Ca4ZnO5 in I4, #79 by DFT-HSE06 → energy of formation -2.64 eV/atom
L12 Ni3Ge, (111)-oriented surface by DFT-r2SCAN → surface energy 1.81 J/m2
VO in Pmmn by DFT-r2SCAN → density 5.72 g/cm³, energy above competing phases 35 meV/atom, cohesive energy 5.98 eV/atom; vs experimental value: VO (Fm-3m): cohesive energy = 1195 kJ/mol (heats of formation); VO (rock-salt, Fm-3m): density = 5.758 g/cm³ (287 K)
Nd6RuO12 in R-3, #148 by r2SCAN with the gap of HSE06, with independent particles → film's extinction coefficient k at 248 nm 0.14, film's refractive index n at 248 nm 2.16
Gd2SeI2 in R-3m, #166 by Boltzmann equation in r2SCAN+rVV10 (remark: without scattering by electrons or spins; metallic, and in good metals electrons carry most of the heat; the lattice part leaves out scattering by electrons, so may be too high) → ratio of the best direction's lattice thermal conductivity to the worst's at 300 K by the Boltzmann equation in r2SCAN 4.85, lattice thermal conductivity in its worst direction at 300 K by the Boltzmann equation in r2SCAN 1.03 W/(m K), mean lattice thermal conductivity in r2SCAN with dispersion forces at 300 K 3.69 W/(m K)
chalcopyrite AgInS2 by DFT-HSE06 → calculated least direct gap 1.47 eV; vs experimental value: band gap = 1.9 eV (chalcopyrite)
CuMo2O7 in P2/c, #13 by derived from Berry phases for the Born charges (r2SCAN+U) → largest principal Born charge of Mo 6.79 e
SmBi3S6 in P2_1/m, #11, (001)-oriented surface by r2SCAN+rVV10 → surface energy 0.43 J/m2